With RPBE, we obtain for Fe2Mo3O8 in P63mc an E_form of -1.49 eV/atom.

With r²SCAN+rVV10, we obtain for forsterite (Mg2O4Si) an E_form of -3.13 eV/atom. Experimentally, it has a formation enthalpy of -2176.9 kJ/mol (single crystal, 298.15 K, HF solution calorimetry).

Calculations on rutile-type O2Os with HSE06, corrected for spin-orbit coupling yield an E_form of -0.94 eV/atom. Experiment gives it a formation enthalpy of -294.55 kJ/mol (298 K).

With B3LYP, we obtain for rock-salt LaSe in Fm-3m an E_form of -2.17 eV/atom. When it is measured, the formation enthalpy is -405 kJ/mol (cubic, 298 K).

Calculations on B8Na2O13 in P21/c, monoclinic with vdW-DF-cx yield an E_form of -2.46 eV/atom. In experiments on it, the formation enthalpy is -1413.2 kcal/mol (298 K).

With MS2, we obtain for B11Li6O22Rb5 in C2, monoclinic an E_form of -2.38 eV/atom.

With vdW-DF2, we obtain for ceria (CeO2) in Fm-3m, cubic an E_form of -3.79 eV/atom. Measurements on CeO2 (Fm-3m) find a formation enthalpy of -1089.9 kJ/mol (298 K).

With PBE0, we obtain for orthorhombic BaI2 in Pnma an E_form of -2.05 eV/atom. Experiment gives it a formation enthalpy of -610 kJ/mol, or -2.1 eV/atom (293 K).